First-principles data

Formula; Space group; Case; Functional; net spin moment [Bohr magnetons per atom]
Mn4Se3Te; Pmm2; -1.2% uniaxial strain along [100]; PBE; 0.00
Ru7Co; Pmmm; -; r2SCAN; 0.27
orthorhombic cobalt nickel boride CoNiB; Fmmm; -; PBE; 0.20
tetragonal strontium calcium iron oxide SrCaFe₂O₆; P4/mmm; -; TPSS; 0.69